First-principles data

WReO6 [P4/mmm] | PET-MAD-S 1.6 (machine-learned potential) | GH 125.8 GPa | modulus of elasticity (Hill average) 321.3 GPa | highest Gamma-point phonon wavenumber of the calculated cell 1043 cm^-1 | Poisson's ratio from the Hill-averaged bulk and shear moduli 0.277 | vL (polycrystal) 7.514 km s⁻¹ | aggregate shear-wave velocity VS 4.176 km s⁻¹